DFT results

r2SCAN+rVV10 predicts that a C atom (bonded to H and 2 C, and to 2 W of the surface; one of 3 alike) of intact adsorbed (benzene)(1,3-cyclohexadiene)ruthenium on uncovered (110) face of tungsten (coverage 0.88 per nm²) (remark: partly dissociated, with a bond stretched by over 18%) has a length of the C–H bond of 1.09 Å, a shortest C–C bond length of 1.46 Å, a longest C–C bond of 1.49 Å, a shortest C(adsorbate)–W(surface) bond length of 2.46 Å, a maximum C–W bond distance to the substrate of 2.49 Å and a vertical position with respect to the top non-H surface atom prior to adsorption of 2.1 Å.
r2SCAN+rVV10//rev-vdW-DF2 gives Rh(CF$_{3}$C(O)CC(CF$_{3}$)O) on the Rh(100) surface (remark: the same calculation in rev-vdW-DF2 missed its lab check; a bond is so stretched that an adsorbate may be little more than its pieces; a ligand is bound by another atom than usual) a formation energy relative to Rh(s), H$_{2}$O(g), CH$_{4}$(g), HF(g) and H$_{2}$(g) of 9.30 eV.